Simulation summary

Mg3MnNi8 (space group R3m) / r2SCAN+DMFT at 600 K with a fixed double counting, paramagnetic, with an assumed rate for phonons (remark: with mostly assumed scattering) / ρ_DMFT(600 K): 48 μΩ cm / Seebeck coefficient S at T = 600 K from dynamical mean-field theory: 1.1 μV K⁻¹
Mn8Rh (space group I4/mmm) / r2SCAN+DMFT at 600 K with a fixed double counting, paramagnetic, with an assumed rate for phonons / ρ_DMFT(600 K): 138 μΩ cm / Seebeck coefficient S at T = 600 K from dynamical mean-field theory: -1 μV K⁻¹
LuFe6Sn6 (space group P6/mmm) / r2SCAN+DMFT at 600 K with a fixed double counting, paramagnetic, with an assumed rate for phonons / ρ_DMFT(600 K): 180 μΩ cm
MoMn3B4 (space group Pm) / r2SCAN+DMFT at 600 K with a fixed double counting, paramagnetic, with an assumed rate for phonons / ρ_DMFT(600 K): 105 μΩ cm / Seebeck coefficient S at T = 600 K from dynamical mean-field theory: 4.9 μV K⁻¹
VFe3Si2 (space group P-3m1) / r2SCAN+DMFT at 600 K with a fixed double counting, paramagnetic, with an assumed rate for phonons (remark: with mostly assumed scattering) / ρ_DMFT(600 K): 197 μΩ cm